Calculated properties

| Crystal | Symmetry | Functional | Remark | Transverse speed of sound in a polycrystal [km/s] | Elastic Debye temperature [K] |
|---|---|---|---|---|---|
| Hg3Zn3Se4Te2 | Cm, #8 | Stillinger-Weber (force field) | - | 1.823 | 202.3 |
| Ca2SrBa3O6 | P-62m, #189 | SevenNet-0 (machine-learned potential) | - | 2.407 | 303.8 |
| Bi2PbTeSe3 | P2/m, #10 | GFN1-xTB (tight binding) | - | 1.603 | 178.6 |
| SiGe3C6 | Cm | MACE-MPA-0 (machine-learned potential) | - | 4.461 | 667.6 |
| Hf5ZrFeSn2 | Amm2 | PET-OMat-S (machine-learned potential) | - | 2.265 | 272.8 |
| TiV2Ta3Ge3 | Amm2 | MACE-MPA-0 (machine-learned potential) | - | 2.933 | 390.5 |
| Ta2CoNi5Al4 | I4/mmm | MACE-MPA-0 (machine-learned potential) | - | 2.965 | 423.3 |
| Zn6Te5Se | I222, #23 | Stillinger-Weber (force field) | doubtful: it relaxed to a cell whose proportions differ from the given one's by over 8% | 1.893 | 214.3 |
| K2HfZrO6 | Cm | MACE-MPA-0+D3(BJ) (machine-learned potential) | - | 2.913 | 397.1 |
| VCr5W2 | C2 | SevenNet-l3i5 (machine-learned potential) | - | 2.401 | 344.2 |
| PdNi3Rh8Ti4 | I4/mmm, #139 | PET-OMat-S (machine-learned potential) | - | 3.265 | 452.9 |
| Ta5VCo10 | Immm | PET-OMat-S (machine-learned potential) | - | 2.429 | 346.8 |
| CoRuHfSc | P4mm, #99 | DFT-PBEsol | - | 2.757 | 366.8 |
| Al4CuZnO8 | F-43m, #216 | MACE-MPA-0 (machine-learned potential) | - | 4.420 | 687.0 |
| Ga3AlS2Se4 | P1, #1 | DFT-r2SCAN | - | 2.329 | 265.1 |
| Cu6Au8Ag | R-3, #148 | PET-MAD-S 1.6 (machine-learned potential) | - | 1.304 | 172.9 |
| Zn4Sn3GeN8 | P1 | PET-OMat-S+D3(BJ) (machine-learned potential) | - | 3.344 | 471.6 |
| Co3Ir6Sc2Zr | C2/m, #12 | PET-OMat-S (machine-learned potential) | - | 2.663 | 362.6 |
| In2PtPd3Ca4 | P1, #1 | DFT-r2SCAN | - | 2.052 | 241.1 |
| PtRu2W | Cmcm, #63 | DFT-PBEsol | - | 3.384 | 462.9 |
| InZn3Mg6Ca4 | P1, #1 | PET-MAD-S 1.6 (machine-learned potential) | - | 2.494 | 282.6 |
| AuAgK2SeS | Cm, #8 | DFT-r2SCAN | - | 1.859 | 206.0 |
| Pb3SnCa2Sr2Te8 | C2/m, #12 | PET-OMAD-S (machine-learned potential) | - | 1.869 | 191.7 |
| W3Ta5 | R32, #155 | PET-OMAD-S (machine-learned potential) | - | 2.216 | 286.6 |